DFT results

hydroxylated α-Al₂O₃(0001) slab carrying 15.3 bridging OH groups per square nanometer of surface, Al atom (bonded to 2 C and Cl, and to O of the surface) of intact adsorbed AlMe2Cl, coverage 0.73 per nm² by r²SCAN ΔSCF on r²SCAN+rVV10 geometries (remark: its lab check passed, but had no case like this) -> Al 2p3/2 binding energy shift relative to the substrate peak 0.03 eV, Al 2p3/2 XPS shift due to initial-state effects, measured from the substrate's own peak -0.13 eV, Al 2p3/2 core-level shift from the substrate line (final-state part only) 0.16 eV
clean RuAl(110), surface Al atom (bonded to 6 Ru and 2 Al, and to F of the adsorbate; level with the adsorbate-free surface's top heavy atom; one of 2 alike) beside reacted MoF6 (split into F5Mo (on Al and Ru) and F (on Al and Ru)), coverage 1.00 per nm² by PBEsol ΔSCF on r²SCAN+rVV10 geometries (remark: its lab check passed, but had no case like this; other products may be lower) -> Al 2p3/2 binding energy shift relative to the substrate peak 0.73 eV